We ran DFT (PBE) on TiTaNbCo9 (space group No. 99) (+1.6% (100) biaxial strain, out-of-plane dimension fixed) (remark: doubtful) and found that its energy difference ΔE with respect to the unstrained lattice is 8.961 meV atom⁻¹.

When AgPt3Au2 (space group No. 5) (+0.8% equibiaxial strain in (001)) is calculated with SevenNet-0 (machine-learned potential), the energy difference ΔE with respect to the unstrained lattice is 1.211 meV atom⁻¹ and the mean in-plane stress (negative in compression) is 1.413 GPa.

When HgZnS2 (space group P3m1) (-1.6% biaxial strain in the (0001) plane) is calculated with PET-OMAD-S+D3(BJ) (machine-learned potential), the energy difference ΔE with respect to the unstrained lattice is 3.653 meV atom⁻¹ and the mean in-plane stress (negative in compression) is -1.725 GPa.

When cubic perovskite barium titanium oxide (+1.6% (001) biaxial strain, out-of-plane dimension fixed) is calculated with DFT (PBE), the energy difference ΔE with respect to the unstrained lattice is 6.716 meV atom⁻¹ and the mean in-plane stress (negative in compression) is 5.604 GPa.

We ran PET-OMat-S (machine-learned potential) on MnFeCo2Pt2Ni2 (space group P4/mmm) (+2.4% biaxial strain in the (001) plane) and found that its energy difference ΔE with respect to the unstrained lattice is 5.770 meV atom⁻¹ and its mean in-plane stress (negative in compression) is 2.982 GPa.

When ZrTiNb2N4 (space group No. 12) (uniaxial [100] strain of +2%, laterally clamped) is calculated with MACE-MPA-0 (machine-learned potential), the energy difference ΔE with respect to the unstrained lattice is 5.182 meV atom⁻¹ and the uniaxial stress (+ tensile, − compressive) is 7.537 GPa.

We ran revPBE+D3 on antifluorite dilithium telluride (space group No. 225) (uniaxial [001] strain of -4.5%) and found that its energy difference ΔE with respect to the unstrained lattice is 5.311 meV atom⁻¹ and its uniaxial stress (+ tensile, − compressive) is -1.685 GPa.

We ran PBE+D3 on SrAg2Si2 (space group No. 139) (+2% equibiaxial strain in (001)) (remark: doubtful) and found that its energy difference ΔE with respect to the unstrained lattice is 5.229 meV atom⁻¹.